formula	space group	method	result	experimental value
sodium tetrachloroberyllate (Na$_{2}$BeCl$_{4}$)	Pmn2$_{1}$	r²SCAN	density 1.73 g/cm³; energy above competing phases 52 meV/atom	-
Pt$_{5}$Ga$_{3}$	Cmmm	r²SCAN	density 16.53 g/cm³; energy above competing phases 23 meV/atom; cohesive energy 5.20 eV/atom; states at Fermi level 0.32 per eV per atom	-
cesium octahydridotriborate (CsB$_{3}$H$_{8}$)	Fmm2	r²SCAN	density 2.01 g/cm³; cohesive energy 3.44 eV/atom	-
K$_{2}$MnAuAs	P4/nmm	r²SCAN+rVV10	density 5.14 g/cm³; cohesive energy 2.87 eV/atom; states at Fermi level 0.129 per eV per atom	-
TcRu$_{3}$Ge$_{4}$	P2$_{1}$	r²SCAN	density 10.01 g/cm³; energy above competing phases 42 meV/atom; cohesive energy 5.32 eV/atom; states at Fermi level 0.43 per eV per atom	-
W3P	I-42m	r²SCAN	density 16.63 g/cm³; energy above competing phases 104 meV/atom; cohesive energy 6.93 eV/atom; states at Fermi level 0.57 per eV per atom	-
YbPtSn	P$\bar{6}$2m	r²SCAN	density 12.52 g/cm³; energy above competing phases 15 meV/atom; cohesive energy 4.71 eV/atom; states at Fermi level 1.10 per eV per atom	-
Li$_{3}$GaSiO$_{5}$	Pna2$_{1}$	r²SCAN	density 3.26 g/cm³; energy above competing phases -8 meV/atom; cohesive energy 5.18 eV/atom	-
BiI$_{2}$Br	Pnma	r²SCAN+D3	density 5.50 g/cm³	-
thallium indium selenide (TlInSe$_{2}$)	C2/m	r²SCAN+rVV10	density 7.47 g/cm³; cohesive energy 3.23 eV/atom	TlInSe2 (tetragonal, I4/mcm): density = 7.18 g/cm³ (single crystal, 293 K)
gold monosulfide (AuS)	C2/m	r²SCAN+rVV10	density 9.09 g/cm³; cohesive energy 3.49 eV/atom; states at Fermi level 0.06 per eV per atom	-
Ca2LaNbN4	Cm	r²SCAN	density 4.83 g/cm³; energy above competing phases 161 meV/atom; cohesive energy 5.48 eV/atom; states at Fermi level 0.10 per eV per atom	-
NaLi$_{3}$I$_{4}$	P3m1	r²SCAN+rVV10	density 3.49 g/cm³; energy above competing phases 26 meV/atom; cohesive energy 2.84 eV/atom	-
Zn$_{2}$Ti$_{3}$O$_{8}$	R$\bar{3}$m	r²SCAN	density 4.61 g/cm³; energy above competing phases 92 meV/atom; cohesive energy 5.79 eV/atom	ZnTi1.5O4 (alloy, spinel, Fd-3m): density = 4.52 g/cm³ (X-ray density)
MgPtSe	F-43m	r²SCAN	density 8.59 g/cm³; energy above competing phases 388 meV/atom; cohesive energy 3.93 eV/atom; states at Fermi level 0.21 per eV per atom	-
MnThSe$_{3}$	Cmcm	r²SCAN	density 7.17 g/cm³; energy above competing phases 7 meV/atom; cohesive energy 4.94 eV/atom	-
NaPd$_{2}$H$_{2}$	I4/mmm	r²SCAN	density 5.87 g/cm³; states at Fermi level 0.172 per eV per atom	-
SrCu2SiAs	I4mm	r²SCAN	density 5.90 g/cm³; energy above competing phases 82 meV/atom; cohesive energy 3.95 eV/atom; states at Fermi level 0.23 per eV per atom	-
Sc$_{2}$Ni$_{2}$Sn	P4/mbm	r²SCAN	density 6.43 g/cm³; energy above competing phases 8 meV/atom; cohesive energy 4.72 eV/atom; states at Fermi level 0.69 per eV per atom	-
MnSbTe$_{2}$Br	P3m1	r²SCAN+rVV10	density 5.66 g/cm³; energy above competing phases 43 meV/atom; cohesive energy 3.05 eV/atom	-
NaLiO$_{2}$	P6$_{3}$/mmc	r²SCAN+rVV10	density 2.59 g/cm³; energy above competing phases -29 meV/atom; cohesive energy 3.54 eV/atom	-
lithium oxide chloride (Li$_{3}$OCl)	Pm$\bar{3}$m	r²SCAN	density 2.10 g/cm³; energy above competing phases 25 meV/atom; cohesive energy 3.77 eV/atom	-
Mg$_{2}$MnGa$_{3}$	Cmcm	r²SCAN	density 5.11 g/cm³; energy above competing phases -10 meV/atom; cohesive energy 2.73 eV/atom; states at Fermi level 0.32 per eV per atom	-
dipotassium triselenide (K$_{2}$Se$_{3}$)	Immm	r²SCAN+rVV10	density 3.73 g/cm³; energy above competing phases 46 meV/atom; cohesive energy 2.90 eV/atom	K2Se3 (Cmc21): density = 3.31 g/cm³ (directly measured, not X-ray density)
Rb$_{2}$Se$_{3}$	Cmc2$_{1}$	r²SCAN	density 3.93 g/cm³; energy above competing phases -39 meV/atom; cohesive energy 2.78 eV/atom	-
NaCa$_{4}$LaN$_{2}$	R$\bar{3}$m	r²SCAN+rVV10	density 2.54 g/cm³; energy above competing phases 60 meV/atom; cohesive energy 3.66 eV/atom; states at Fermi level 0.38 per eV per atom	-
GaThN	P4/nmm	r²SCAN+rVV10	density 7.99 g/cm³; energy above competing phases 101 meV/atom; cohesive energy 5.92 eV/atom; states at Fermi level 0.29 per eV per atom	-
K$_{6}$HCl$_{3}$	P3m1	r²SCAN+rVV10	density 1.55 g/cm³; energy above competing phases 34 meV/atom; cohesive energy 2.58 eV/atom; states at Fermi level 0.16 per eV per atom	-
Ag3Zn2SbO6	C2/m	r²SCAN+rVV10	density 7.22 g/cm³; energy above competing phases -51 meV/atom; cohesive energy 3.89 eV/atom	-
SrSnSeS	I$\bar{4}$m2	vdW-DF3-opt2	density 4.81 g/cm³; energy above competing phases 55 meV/atom	-
SrMg$_{2}$Cd$_{2}$	I4/mmm	r²SCAN+rVV10	density 4.46 g/cm³; energy above competing phases 17 meV/atom; cohesive energy 1.86 eV/atom; states at Fermi level 0.54 per eV per atom	-
LaAuAl4Ge2	R-3m	r²SCAN	density 5.87 g/cm³; energy above competing phases -12 meV/atom; cohesive energy 4.23 eV/atom; states at Fermi level 0.20 per eV per atom	-